Computed values

orthorhombic Cs1 In7 S9 in Pmmn / r²SCAN+rVV10 / rms displacement at 298 K (S, a): 0.105 Å / rms displacement at 298 K (S, b): 0.135 Å / rms displacement at 298 K (S, c): 0.120 Å
tetragonal Al1 In1 Se4 Zn1 in I-4 / r²SCAN+rVV10 / rms displacement at 298 K (Zn, c): 0.120 Å / rms displacement at 298 K (Zn, perpendicular to c): 0.115 Å / rms displacement at 298 K (In, c): 0.114 Å / rms displacement at 298 K (In, perpendicular to c): 0.106 Å / rms displacement at 298 K (Al, c): 0.099 Å / rms displacement at 298 K (Al, perpendicular to c): 0.110 Å
orthorhombic Ca1 Li1 Sb1 in Pnma / r2SCAN meta-GGA / rms displacement at 298 K (Li, a): 0.150 Å / rms displacement at 298 K (Li, b): 0.122 Å / rms displacement at 298 K (Li, c): 0.123 Å / rms displacement at 298 K (Ca, a): 0.102 Å / rms displacement at 298 K (Ca, b): 0.106 Å / rms displacement at 298 K (Ca, c): 0.116 Å
rhombohedral Bi1 Mg2 O6 Y1 in R3 / r2SCAN meta-GGA / rms displacement at 298 K (O, c): 0.082 Å / rms displacement at 298 K (O, perpendicular to c): 0.076 Å
rhombohedral Mg1 S1 in R3m / r2SCAN meta-GGA / rms displacement at 298 K (Mg, c): 0.114 Å / rms displacement at 298 K (Mg, perpendicular to c): 0.111 Å / rms displacement at 298 K (S, c): 0.107 Å / rms displacement at 298 K (S, perpendicular to c): 0.105 Å
φ-AgIn2 / r2SCAN meta-GGA / rms displacement at 298 K (Ag, c): 0.106 Å / rms displacement at 298 K (Ag, perpendicular to c): 0.148 Å / rms displacement at 298 K (In, c): 0.157 Å / rms displacement at 298 K (In, perpendicular to c): 0.145 Å
rhombohedral Co3 S2 Sn2 in R-3m / r2SCAN meta-GGA / rms displacement at 298 K (Co, c): 0.079 Å / rms displacement at 298 K (Co, perpendicular to c): 0.076 Å / rms displacement at 298 K (Sn, c): 0.089 Å / rms displacement at 298 K (Sn, perpendicular to c): 0.078 Å / rms displacement at 298 K (S, c): 0.062 Å / rms displacement at 298 K (S, perpendicular to c): 0.074 Å
clinopyroxene ZnSiO3 in C2/c / r2SCAN meta-GGA / rms displacement at 298 K (O, a): 0.086 Å / rms displacement at 298 K (O, b): 0.099 Å / rms displacement at 298 K (O, c): 0.082 Å
orthorhombic Fe1 O8 Ru1 Sr4 in Cmmm / r²SCAN+U / rms displacement at 298 K (Sr, a): 0.087 Å / rms displacement at 298 K (Sr, b): 0.067 Å / rms displacement at 298 K (Sr, c): 0.088 Å / rms displacement at 298 K (Fe, a): 0.059 Å / rms displacement at 298 K (Fe, b): 0.072 Å / rms displacement at 298 K (Fe, c): 0.059 Å
monoclinic In1 La2 O6 Y1 in P21/c / r2SCAN meta-GGA / rms displacement at 298 K (In, a): 0.063 Å / rms displacement at 298 K (In, b): 0.062 Å / rms displacement at 298 K (In, c): 0.063 Å / rms displacement at 298 K (O, a): 0.092 Å / rms displacement at 298 K (O, b): 0.091 Å / rms displacement at 298 K (O, c): 0.098 Å
triclinic Ag1 Fe1 O4 in P-1 / r²SCAN+U / rms displacement at 298 K (Ag, a): 0.085 Å / rms displacement at 298 K (Ag, b): 0.088 Å / rms displacement at 298 K (Ag, c): 0.091 Å / rms displacement at 298 K (Fe, a): 0.088 Å / rms displacement at 298 K (Fe, b): 0.071 Å / rms displacement at 298 K (Fe, c): 0.083 Å
rhombohedral perovskite PrAlO3 / r2SCAN meta-GGA / rms displacement at 298 K (Pr, c): 0.064 Å / rms displacement at 298 K (Pr, perpendicular to c): 0.062 Å / rms displacement at 298 K (Al, c): 0.054 Å / rms displacement at 298 K (Al, perpendicular to c): 0.055 Å / rms displacement at 298 K (O, c): 0.075 Å / rms displacement at 298 K (O, perpendicular to c): 0.071 Å
BaCu(PO4)F in P212121 / r2SCAN meta-GGA / rms displacement at 298 K (P, a): 0.080 Å / rms displacement at 298 K (P, b): 0.072 Å / rms displacement at 298 K (P, c): 0.069 Å / rms displacement at 298 K (O, a): 0.109 Å / rms displacement at 298 K (O, b): 0.102 Å / rms displacement at 298 K (O, c): 0.093 Å
olivine-type LiInGeO4 / r2SCAN meta-GGA / rms displacement at 298 K (Ge, a): 0.067 Å / rms displacement at 298 K (Ge, b): 0.072 Å / rms displacement at 298 K (Ge, c): 0.063 Å / rms displacement at 298 K (O, a): 0.086 Å / rms displacement at 298 K (O, b): 0.091 Å / rms displacement at 298 K (O, c): 0.079 Å
monoclinic Bi1 Ru1 S1 in P21/c / r2SCAN meta-GGA / rms displacement at 298 K (S, a): 0.065 Å / rms displacement at 298 K (S, b): 0.065 Å / rms displacement at 298 K (S, c): 0.065 Å
MgCoCr4O8 in I-4m2 / r²SCAN+U / rms displacement at 298 K (O, c): 0.068 Å / rms displacement at 298 K (O, perpendicular to c): 0.067 Å
orthorhombic C1 Nb2 in Pnma / r2SCAN meta-GGA / rms displacement at 298 K (Nb, a): 0.051 Å / rms displacement at 298 K (Nb, b): 0.054 Å / rms displacement at 298 K (Nb, c): 0.051 Å / rms displacement at 298 K (C, a): 0.060 Å / rms displacement at 298 K (C, b): 0.060 Å / rms displacement at 298 K (C, c): 0.063 Å
orthorhombic Al1 Cr1 O8 Pt2 in Immm / r2SCAN meta-GGA / rms displacement at 298 K (Cr, a): 0.050 Å / rms displacement at 298 K (Cr, b): 0.054 Å / rms displacement at 298 K (Cr, c): 0.053 Å / rms displacement at 298 K (O, a): 0.058 Å / rms displacement at 298 K (O, b): 0.074 Å / rms displacement at 298 K (O, c): 0.065 Å
tetragonal Cd1 Mg2 O4 Zn1 in I-42m / r2SCAN meta-GGA / rms displacement at 298 K (O, c): 0.091 Å / rms displacement at 298 K (O, perpendicular to c): 0.086 Å
tetragonal Al1 Cu2 In1 Te4 in I-42m / r²SCAN+rVV10 / rms displacement at 298 K (Te, c): 0.102 Å / rms displacement at 298 K (Te, perpendicular to c): 0.107 Å
rhombohedral ordered Ga0.5Al0.5Sb in R3m / r²SCAN+rVV10 / rms displacement at 298 K (Ga, c): 0.107 Å / rms displacement at 298 K (Ga, perpendicular to c): 0.107 Å / rms displacement at 298 K (Al, c): 0.104 Å / rms displacement at 298 K (Al, perpendicular to c): 0.106 Å / rms displacement at 298 K (Sb, c): 0.098 Å / rms displacement at 298 K (Sb, perpendicular to c): 0.099 Å
hexagonal Bi2 Co1 Hf6 in P-62m / r2SCAN meta-GGA / rms displacement at 298 K (Hf, c): 0.086 Å / rms displacement at 298 K (Hf, perpendicular to c): 0.071 Å / rms displacement at 298 K (Co, c): 0.094 Å / rms displacement at 298 K (Co, perpendicular to c): 0.096 Å / rms displacement at 298 K (Bi, c): 0.067 Å / rms displacement at 298 K (Bi, perpendicular to c): 0.070 Å
orthorhombic B2 F1 Li6 O6 Rb1 in Pnma / r2SCAN meta-GGA / rms displacement at 298 K (F, a): 0.139 Å / rms displacement at 298 K (F, b): 0.097 Å / rms displacement at 298 K (F, c): 0.183 Å
monoclinic As3 Ca2 Zn2 in C2/m / r2SCAN meta-GGA / rms displacement at 298 K (As, a): 0.091 Å / rms displacement at 298 K (As, b): 0.092 Å / rms displacement at 298 K (As, c): 0.087 Å